DFT results

According to optB86b-vdW, a bilayer of GaSe-type GaInSe2 (Se-Ga-In-Se from the bottom) on ZrSe2 in AbC BaaB stacking (sites labeled bottom to top, uppercase for anions and lowercase for cations, strained to the same lattice parameter) (remark: not checked against measurements; sensitive to the choice of valence shells) has an energy relative to AbC AccA stacking of 14.79 meV per unit cell and an interlayer spacing between the facing atomic planes of 3.154 Å.
At the rev-vdW-DF2 level, a bilayer of GaSe-type Ga2SSe (S-Ga-Ga-Se from the bottom) on ZrS2 in AbC CbbC stacking (sites labeled bottom to top, uppercase for anions and lowercase for cations, strained to the same lattice parameter) (remark: not checked against measurements; sensitive to the choice of valence shells) shows an energy relative to AbC AccA stacking of 68.60 meV per unit cell and an interlayer spacing between the facing atomic planes of 3.581 Å.